Calculations on NV⁻ in 3C-SiC with cap Sn at (−2, −2, +2)% strain with VASP (PBE, k-mesh) yield a zero-phonon line energy of 1.092 eV, a radiative decay time of 69.5 ns and a Stark-shift dipole moment in the z direction of 0.357 D. Calculations on OV⁰ in 3C-SiC with cap Ge+Ge+Ge at (+0.3, +0.3, −2)% strain with VASP (PBE, k-mesh) yield a zero-phonon line energy of 0.9804 eV.